Simulation summary

compound; case; method; remark; log10 of the rate constant from the adsorbed state in s⁻¹ at 250 °C
bare Ru(0001); "reaction [C4H9Si]H* + Ru(EtCp)2 → [C4H9Si]Ru(EtCp)* + EtCpH (Ru(EtCp)2 = bis(ethylcyclopentadienyl)ruthenium) at a full inhibitor layer of butylsilane (bound by SiH3(nBu) → SiC4H10* + H2; 6.3 per nm²), less one molecule per cell,, 1.57 nm² cell, gas at 10 Pa"; transition-state theory on optB88-vdW//r²SCAN+rVV10; "not checked against measurements; from a constrained structure, not a true saddle; the reference layer relaxed to a lower form; with estimated vibrations"; -70.2
Cu (111), bare; "reaction Hf(OiPr)4 → C12H27HfO4* + H* (by C-H scission; Hf(OiPr)4 = tetraisopropoxohafnium) at a full inhibitor layer of acetylacetone (enol) (bound by Hacac → C5H7O2* + ½ H2; 2.7 per nm²), at a gas pressure of 10 Pa, in a 1.48 nm² simulation cell"; transition-state theory on rev-vdW-DF2//r²SCAN+rVV10; "not checked against measurements; an unconfirmed saddle; the inhibitors move aside, over an unknown barrier; with estimated vibrations"; 4.9